* a-SiO<sub>2</sub> with an OH site density of 4.1 sites/nm², dicarbonyl(cyclopentadienyl)cobalt adsorbed on a full inhibitor layer of (dimethylamino)trimethylsilane (bound by SiMe3(NMe2) + H* → SiC3H9* + C2H7N; 2.8 per nm²), less one molecule per cell,, lateral cell area 1.45 nm², under 10 Pa of gas: transition-state theory on HSE06-D3(BJ)//r²SCAN+rVV10 (remark: not checked against measurements; one patch of a glass that a learned potential made; the slab has a lower form; with estimated vibrations) log10 of the equilibrium fractional coverage by the intact molecule, ignoring reactions (250 °C) -7.5
* amorphous TiO2 with 4.1 OH per nm², carrying the product of O-H* + MoCp2H2 → O-MoH(C5H5)2* + H2, H2 adsorbed, 1.46 nm² cell, gas at 10 Pa: transition-state theory on rev-vdW-DF2//r²SCAN+rVV10 (remark: not checked against measurements; one patch of a glass that a learned potential made) log10 of the equilibrium fractional coverage by the intact molecule, ignoring reactions (250 °C) -7.1
* Si(100)-(2×1) surface with one NH<sub>2</sub> and one H per dimer and all NH<sub>2</sub> groups aligned on one side of the row, (cyclopentadienyl)tris(dimethylamido)hafnium adsorbed, lateral cell area 1.18 nm², under 10 Pa of gas: transition-state theory on HSE06-D3(BJ)//r²SCAN+rVV10 (remark: not checked against measurements) log10 of the equilibrium fractional coverage by the intact molecule, ignoring reactions (250 °C) -8.4
* a-Al<sub>2</sub>O<sub>3</sub> with an OH site density of 7.2 sites/nm², (cyclopentadienyl)indium adsorbed on a full inhibitor layer of aniline (bound by aniline + OH* → C6H6N* + H2O; 4.5 per nm²), lateral cell area 1.11 nm², under 10 Pa of gas: transition-state theory on rev-vdW-DF2//r²SCAN+rVV10 (remark: not checked against measurements; one patch of a glass that a learned potential made; the slab has a lower form; with estimated vibrations) log10 of the equilibrium fractional coverage by the intact molecule, ignoring reactions (250 °C) -10.1
* pristine Cu(111), (tert-butylimido)tris(dimethylamido)tantalum adsorbed on a full inhibitor layer of aniline (bound by aniline → C6H6N* + ½ H2; 5.4 per nm²), less one molecule per cell,, lateral cell area 1.48 nm², under 10 Pa of gas: transition-state theory on r²SCAN+rVV10 (remark: not checked against measurements; with estimated vibrations) log10 of the equilibrium fractional coverage by the intact molecule, ignoring reactions (250 °C) -10.0
* bare TiN(100), tricarbonyl(trimethylenemethane)ruthenium adsorbed on a full inhibitor layer of butylsilane (bound by SiH3(nBu) → SiC4H11* + ½ H2; 5.6 per nm²), less one molecule per cell,, 1.78 nm² cell, gas at 10 Pa: transition-state theory on rev-vdW-DF2//r²SCAN+rVV10 (remark: not checked against measurements; with estimated vibrations) log10 of the equilibrium fractional coverage by the intact molecule, ignoring reactions (250 °C) -10.0
* pristine W(110), H2O adsorbed on a full inhibitor layer of ethanethiol (bound by EtSH → C2H5S* + ½ H2; 6.1 per nm²), lateral cell area 1.48 nm², under 10 Pa of gas: transition-state theory on rev-vdW-DF2//r²SCAN+rVV10 (remark: r2SCAN+rVV10 missed its lab check on layers' densities and losses) log10 of the equilibrium fractional coverage by the intact molecule, ignoring reactions (250 °C) -7.9
* amorphous HfO2 with 6.7 OH per nm², SiCl4 adsorbed, 1.19 nm² cell, gas at 10 Pa: transition-state theory on ωB97M-V//r²SCAN+rVV10 (remark: not checked against measurements; one patch of a glass that a learned potential made) log10 of the equilibrium fractional coverage by the intact molecule, ignoring reactions (250 °C) -0.5